DFT results

CoRh3As4 in Pm by r2SCAN → Co 3d projected DOS at the Fermi level (states/eV per Co atom) 0.40, Rh 4d projected DOS at the Fermi level (states/eV per Rh atom) 0.31, As 4s projected DOS at the Fermi level (states/eV per As atom) 0.047, As 4p projected DOS at the Fermi level (states/eV per As atom) 0.17
Yb7Ni4Sn13 in P4/m by r2SCAN → Yb 5d projected DOS at the Fermi level (states/eV per Yb atom) 0.36, Yb 4f projected DOS at the Fermi level (states/eV per Yb atom) 1.17, Ni 3d projected DOS at the Fermi level (states/eV per Ni atom) 0.42, Sn 5s projected DOS at the Fermi level (states/eV per Sn atom) 0.041, Sn 5p projected DOS at the Fermi level (states/eV per Sn atom) 0.29
Ba2Ir3Sn5 in Ibam by r2SCAN → Ba 5d projected DOS at the Fermi level (states/eV per Ba atom) 0.42, Ir 5d projected DOS at the Fermi level (states/eV per Ir atom) 0.51, Sn 5s projected DOS at the Fermi level (states/eV per Sn atom) 0.039, Sn 5p projected DOS at the Fermi level (states/eV per Sn atom) 0.34
Nb2Ni12P7 in P-6 by r2SCAN → Nb 4d projected DOS at the Fermi level (states/eV per Nb atom) 0.63, Ni 3d projected DOS at the Fermi level (states/eV per Ni atom) 0.22, P 3p projected DOS at the Fermi level (states/eV per P atom) 0.11
Sr5In2 in Ibam by r2SCAN → Sr 4d projected DOS at the Fermi level (states/eV per Sr atom) 0.12, In 5s projected DOS at the Fermi level (states/eV per In atom) 0.001, In 5p projected DOS at the Fermi level (states/eV per In atom) 0.36
CaIr4Ga6 in I-42m by r2SCAN → Ca 3d projected DOS at the Fermi level (states/eV per Ca atom) 0.26, Ir 5d projected DOS at the Fermi level (states/eV per Ir atom) 0.47, Ga 4s projected DOS at the Fermi level (states/eV per Ga atom) 0.057, Ga 4p projected DOS at the Fermi level (states/eV per Ga atom) 0.51
Y2Au8Ga in Immm by r2SCAN → Y 4d projected DOS at the Fermi level (states/eV per Y atom) 0.63, Au 5d projected DOS at the Fermi level (states/eV per Au atom) 0.061, Ga 4s projected DOS at the Fermi level (states/eV per Ga atom) 0.12, Ga 4p projected DOS at the Fermi level (states/eV per Ga atom) 0.36
Ca4HfTa3N8 in R-3m by r2SCAN → Ca 3d projected DOS at the Fermi level (states/eV per Ca atom) 0.17, Hf 5d projected DOS at the Fermi level (states/eV per Hf atom) 0.30, Ta 5d projected DOS at the Fermi level (states/eV per Ta atom) 0.72, N 2p projected DOS at the Fermi level (states/eV per N atom) 0.11
Sr2Ni16Ga in R3m by r2SCAN → Sr 4d projected DOS at the Fermi level (states/eV per Sr atom) 0.21, Ni 3d projected DOS at the Fermi level (states/eV per Ni atom) 1.05, Ga 4s projected DOS at the Fermi level (states/eV per Ga atom) 0.13, Ga 4p projected DOS at the Fermi level (states/eV per Ga atom) 0.21
GdNi9In2 in P4/mbm by r2SCAN → Gd 5d projected DOS at the Fermi level (states/eV per Gd atom) 0.31, Gd 4f projected DOS at the Fermi level (states/eV per Gd atom) 0.034, Ni 3d projected DOS at the Fermi level (states/eV per Ni atom) 0.81, In 5s projected DOS at the Fermi level (states/eV per In atom) 0.061, In 5p projected DOS at the Fermi level (states/eV per In atom) 0.25
V5NiPd4 in P4/mmm by r2SCAN → V 3d projected DOS at the Fermi level (states/eV per V atom) 1.21, Ni 3d projected DOS at the Fermi level (states/eV per Ni atom) 0.86, Pd 4d projected DOS at the Fermi level (states/eV per Pd atom) 0.35
Cr5MnSi2 in P-4m2 by r2SCAN → Cr 3d projected DOS at the Fermi level (states/eV per Cr atom) 0.74, Mn 3d projected DOS at the Fermi level (states/eV per Mn atom) 0.82, Si 3p projected DOS at the Fermi level (states/eV per Si atom) 0.11
TlSe2Cl6 in C2/c by r²SCAN+rVV10 → Tl 6s projected DOS at the Fermi level (states/eV per Tl atom) 0.022, Tl 6p projected DOS at the Fermi level (states/eV per Tl atom) 0.022, Se 4p projected DOS at the Fermi level (states/eV per Se atom) 0.67, Cl 3p projected DOS at the Fermi level (states/eV per Cl atom) 0.12
Ag5Ga4 in Immm by r2SCAN → Ag 4d projected DOS at the Fermi level (states/eV per Ag atom) 0.055, Ga 4s projected DOS at the Fermi level (states/eV per Ga atom) 0.13, Ga 4p projected DOS at the Fermi level (states/eV per Ga atom) 0.36
LaPd4CuIn2 in R-3m by r2SCAN → La 5d projected DOS at the Fermi level (states/eV per La atom) 0.81, La 4f projected DOS at the Fermi level (states/eV per La atom) 0.094, Pd 4d projected DOS at the Fermi level (states/eV per Pd atom) 0.20, Cu 3d projected DOS at the Fermi level (states/eV per Cu atom) 0.14, In 5s projected DOS at the Fermi level (states/eV per In atom) 0.070, In 5p projected DOS at the Fermi level (states/eV per In atom) 0.53
Mn4AuS8 in F-43m by r2SCAN → Au 5d projected DOS at the Fermi level (states/eV per Au atom) 0.10, Mn 3d projected DOS at the Fermi level (states/eV per Mn atom) 0.38, S 3p projected DOS at the Fermi level (states/eV per S atom) 0.33
SrW2Si2C in P4/mmm by r2SCAN → Sr 4d projected DOS at the Fermi level (states/eV per Sr atom) 0.19, W 5d projected DOS at the Fermi level (states/eV per W atom) 0.77, Si 3p projected DOS at the Fermi level (states/eV per Si atom) 0.29, C 2p projected DOS at the Fermi level (states/eV per C atom) 0.20
SrFe2Si2 in Fddd by r2SCAN → Sr 4d projected DOS at the Fermi level (states/eV per Sr atom) 0.19, Fe 3d projected DOS at the Fermi level (states/eV per Fe atom) 0.82, Si 3p projected DOS at the Fermi level (states/eV per Si atom) 0.11
La3CoTe in P63/m by r²SCAN+rVV10 → La 5d projected DOS at the Fermi level (states/eV per La atom) 0.70, La 4f projected DOS at the Fermi level (states/eV per La atom) 0.072, Co 3d projected DOS at the Fermi level (states/eV per Co atom) 0.40, Te 5s projected DOS at the Fermi level (states/eV per Te atom) 0.018, Te 5p projected DOS at the Fermi level (states/eV per Te atom) 0.058
Mg2InAl in P4/mmm by r2SCAN → In 5s projected DOS at the Fermi level (states/eV per In atom) 0.082, In 5p projected DOS at the Fermi level (states/eV per In atom) 0.44, Al 3p projected DOS at the Fermi level (states/eV per Al atom) 0.42
Pt5In3 in Cmmm by r2SCAN → Pt 5d projected DOS at the Fermi level (states/eV per Pt atom) 0.28, In 5s projected DOS at the Fermi level (states/eV per In atom) 0.038, In 5p projected DOS at the Fermi level (states/eV per In atom) 0.23
LaYRh in P21/c by r2SCAN → La 5d projected DOS at the Fermi level (states/eV per La atom) 0.83, La 4f projected DOS at the Fermi level (states/eV per La atom) 0.085, Y 4d projected DOS at the Fermi level (states/eV per Y atom) 0.66, Rh 4d projected DOS at the Fermi level (states/eV per Rh atom) 0.11
Ca3Mg2Ga in Cmmm by r2SCAN → Ca 3d projected DOS at the Fermi level (states/eV per Ca atom) 0.57, Ga 4s projected DOS at the Fermi level (states/eV per Ga atom) 0.026, Ga 4p projected DOS at the Fermi level (states/eV per Ga atom) 0.73
Mg2Ir3Sn in R-3m by r2SCAN → Ir 5d projected DOS at the Fermi level (states/eV per Ir atom) 0.85, Sn 5s projected DOS at the Fermi level (states/eV per Sn atom) 0.071, Sn 5p projected DOS at the Fermi level (states/eV per Sn atom) 0.25